Calculated properties

With r2SCAN+U+rVV10, we obtain for trigonal Cs3SrMn2Br9 in P-3m1, No. 164 a hole effective mass mh* in the (001) plane of 2.8 m₀ and a m*h,∥c of 7.0 m₀.

With DFT-r2SCAN, we obtain for triclinic K2Cd(SeO4)2·2H2O in P-1, No. 2 a bulk elastic modulus of 34 GPa.

With r2SCAN+rVV10, we obtain for triclinic C18H9BBrF2N3 in P-1, No. 2 a density-of-states mass of conduction electrons of 6.7 m₀, an effective density of states in the conduction band at 300 K of 4.4e+20 cm⁻³, an energy offset of the second conduction band from the first of 0.05 eV, a hole effective mass mh* of 3.3 m₀, a hole DOS mass mdh of 6.1 m₀ and an effective density of states at the valence band edge at 300 K of 3.8e+20 cm⁻³.

With DFT-r2SCAN, we obtain for rhombohedral Ba2Ag6ZnGa in R-3m, No. 166 a Bader partial charge averaged over Ba sites of 1.31 e, a Bader partial charge averaged over Ag sites of -0.46 e, a Bader partial charge averaged over Zn sites of 0.04 e and a Bader partial charge averaged over Ga sites of 0.09 e.

With DFT-r2SCAN, we obtain for monoclinic Au5Zn2Ga2 in C2/m, No. 12 an Au 5d projected DOS at the Fermi level (states/eV per Au atom) of 0.072, a Zn 3d projected DOS at the Fermi level (states/eV per Zn atom) of 0.005, a Ga 4s projected DOS at the Fermi level (states/eV per Ga atom) of 0.10 and a Ga 4p projected DOS at the Fermi level (states/eV per Ga atom) of 0.41.

Calculations on monoclinic C13H13N3O4 in Pc, No. 7 with r2SCAN+rVV10 yield a stiffness coefficient c44 of 1.1 GPa, a stiffness coefficient c55 of 4.8 GPa, a stiffness coefficient c66 of 11.7 GPa, a stiffness coefficient c15 of -0.6 GPa, a stiffness coefficient c25 of 1.1 GPa and a stiffness coefficient c35 of -4.9 GPa.

With DFT-r2SCAN, we obtain for monoclinic Sr2CdO2Br2 in C2/m, No. 12 a density-of-states mass of conduction electrons of 0.39 m₀, an effective density of states in the conduction band at 300 K of 6.2e+18 cm⁻³, an energy offset of the second conduction band from the first of 2.04 eV, a hole effective mass mh* of 2.7 m₀, a hole DOS mass mdh of 5.8 m₀ and an effective density of states at the valence band edge at 300 K of 3.5e+20 cm⁻³.

With r2SCAN shifted to the HSE06 gap, we obtain for Sillén X1 phase BaBiO2Br a refractive index along the a axis at 589 nm of 2.08, a refractive index n along [010] at λ = 589 nm of 2.01 and an index of refraction for c-polarized light (589 nm) of 2.13.

Calculations on monoclinic Rh3Pt4Cu2 in C2/m, No. 12 with DFT-r2SCAN yield a ħω_p (intraband, unscreened) of 3.78 eV, a smallest eigenvalue of the unscreened plasma frequency tensor of 2.82 eV, a −ε′/ε″ (633 nm) of 0.79, a solar absorptance of an opaque sample of 24 %, a fraction of daylight transmitted by a 10-nm-thick film of 13 % and a width of the photon-energy range with hyperbolic dispersion of 0.00 eV.

With DFT-r2SCAN, we obtain for MgIr2Ga2 in P4/mbm an ε″ (interband, 3 eV) of 8.9 and an ε″ (interband, 5 eV) of 8.9.

With DFT-r2SCAN, we obtain for Ba6Bi2Al12O27 in R3 a density-of-states mass of conduction electrons of 3.3 m₀, an effective density of states in the conduction band at 300 K of 1.5e+20 cm⁻³, an energy offset of the second conduction band from the first of 0.02 eV, a hole effective mass mh* of 12 m₀, a hole DOS mass mdh of 11 m₀ and an effective density of states at the valence band edge at 300 K of 8.6e+20 cm⁻³.

Calculations on tetragonal Ba5AuZn4 in P4/mmm, No. 123 with DFT-r2SCAN yield a V/N of 33.5 Å³/atom.

With r2SCAN+U+rVV10, we obtain for Cs3Cr2Cl9 in P63/mmc a ⟨V_Bader⟩(Cs) of 35.5 Å³, a ⟨V_Bader⟩(Cr) of 9.1 Å³ and a ⟨V_Bader⟩(Cl) of 29.6 Å³.

With r2SCAN+U, we obtain for tetragonal Mn2PaO6 in I4/mmm, No. 139 an O 2p orbital occupancy per atom of 4.8 and an oxygen 2p band centre (filled states only, Fermi level at zero) of -3.17 eV.

With r2SCAN+rVV10, we obtain for tetragonal La2YScO in P4/mmm, No. 123 a width of the photon-energy range with hyperbolic dispersion of 0.00 eV and an average interband ε₂ between 800 and 2500 nm of 34.

With DFT-r2SCAN, we obtain for NiCu3 in Cmmm (remark: metallic, and in good metals electrons carry most of the heat) a κe (Wiedemann–Franz, 300 K) of 260 W/(m K), a bulk modulus divided by modulus of rigidity of 2.76, a longitudinal sound velocity of 5.37 km s⁻¹, a S-wave velocity VS of 2.66 km s⁻¹, an average sound speed v_avg of 2.98 km s⁻¹, a Debye temperature of 398 K and a theoretical minimum κL of 1.2 W/(m K).

With DFT-r2SCAN, we obtain for monoclinic Ta6Mo2Rh in C2/m, No. 12 a real part of the dielectric function at 633 nm of 0.58 and an ε″(633 nm) of 37.

Calculations on trigonal BaCaPd2In2 in P-3m1, No. 164 with DFT-r2SCAN yield a spectral reflectance R(λ) at 450 nm of 46 %, a spectral reflectance R(λ) at 550 nm of 58 %, a spectral reflectance R(λ) at 633 nm of 65 % and a spectral reflectance R(λ) at 650 nm of 66 %.

With DFT-r2SCAN, we obtain for hexagonal ZrV6Sn6 in P6/mmm, No. 191 a DOS(EF) of 0.41 per eV per atom.

With DFT-r2SCAN, we obtain for orthorhombic CaAg7Ga5 in Imm2, No. 44 an ε″ (interband, 3 eV) of 8.4 and an ε″ (interband, 5 eV) of 4.3.

With DFT-r2SCAN, we obtain for cubic KLiBaZnF6 in F-43m, No. 216 a F 2p orbital occupancy per atom of 5.8 and an occupied F 2p band centre relative to the VBM of -2.13 eV.

Calculations on trigonal boron monosulfide in P-3m1, No. 164 with r2SCAN+rVV10 shifted to the HSE06 gap yield a direct optical absorption onset E_onset at 1 μm⁻¹ of 4.33 eV, a calculated absorption edge offset above Eg of 1.30 eV, a direct optical absorption onset E_onset at 10 μm⁻¹ of 4.69 eV, a direct optical absorption coefficient α at λ = 589 nm of 0.00 per μm and a theoretical maximum power conversion efficiency of a 0.5 μm thick solar cell from direct absorption of 0.0 %.

With r2SCAN+rVV10, we obtain for monoclinic P2H in C2/m, No. 12 a density-of-states mass of conduction electrons of 0.82 m₀, an effective density of states in the conduction band at 300 K of 1.9e+19 cm⁻³, an energy offset of the second conduction band from the first of 0.34 eV, a hole effective mass mh* of 0.51 m₀, a hole DOS mass mdh of 0.58 m₀ and an effective density of states at the valence band edge at 300 K of 1.1e+19 cm⁻³.

Calculations on cubic Ti3SnB in Pm-3m, No. 221 with DFT-r2SCAN yield a B 2p orbital occupancy per atom of 2.7 and a boron 2p band centre (filled states only, Fermi level at zero) of -2.83 eV.

With DFT-r2SCAN, we obtain for tetragonal Sr2RuGaN in P4/mmm, No. 123 an ε″ (interband, 0.5 eV) of 61, an ε″ (interband, 0.75 eV) of 38, an ε″ (interband, 1 eV) of 36, an ε″ (interband, 1.25 eV) of 27, an ε″ (interband, 1.5 eV) of 19 and an ε″ (interband, 2 eV) of 12.

With DFT-r2SCAN, we obtain for orthorhombic HfTi2S in Cmcm, No. 63 a Hf 5d orbital occupancy per atom of 3.2, a hafnium 5d band centre (filled states only, Fermi level at zero) of -2.05 eV, a Ti 3d orbital occupancy per atom of 3.0, a titanium 3d band centre (filled states only, Fermi level at zero) of -1.56 eV, a S 3p orbital occupancy per atom of 4.4 and a sulfur 3p band centre (filled states only, Fermi level at zero) of -6.46 eV.

With r2SCAN+rVV10 shifted to the HSE06 gap, we obtain for tetragonal Sr4AsS2Cl in I4/mmm, No. 139 a calculated absorption edge offset above Eg of 0.08 eV, a direct optical absorption onset E_onset at 10 μm⁻¹ of 2.80 eV, a direct optical absorption coefficient α at λ = 589 nm of 2.5 per μm and a theoretical maximum power conversion efficiency of a 0.5 μm thick solar cell from direct absorption of 22.7 %.

Calculations on CsC4O2N2H3S in C2/m with DFT-HSE06 yield a calculated band gap of 4.14 eV.

Calculations on hexagonal Cs6TaP4 in P63mc, No. 186 with r2SCAN+rVV10 yield a nearest-neighbour Ta–P distance of 2.38 Å and a nearest-neighbour Cs–P distance of 3.51 Å.

With DFT-r2SCAN, we obtain for Li2SrAsH in Cmcm a m*h,∥c of 0.37 m₀, a hole effective mass along a of 0.38 m₀ and a hole effective mass along the b axis of 3.2 m₀.

With DFT-r2SCAN, we obtain for tetragonal BaMnAm2S5 in I4/mcm, No. 140 a density of states at the Fermi level with spin-orbit coupling of 0.85 per eV per atom.

With DFT-r2SCAN, we obtain for CaO2 in Immm a density-of-states mass of conduction electrons of 1.7 m₀, an effective density of states in the conduction band at 300 K of 5.8e+19 cm⁻³, an energy offset of the second conduction band from the first of 3.83 eV, a hole effective mass mh* of 1.3 m₀, a hole DOS mass mdh of 2.4 m₀ and an effective density of states at the valence band edge at 300 K of 9.2e+19 cm⁻³.